We ran r2SCAN+rVV10 on VCl2·2H2O (P2_1, monoclinic) and found that its volume is 12.7 Å³/atom.